Simulation summary

Ga4GeP2Se in I-42m was studied in SevenNet-0 (machine-learned potential), where its volume equals 22.4 A^3/atom.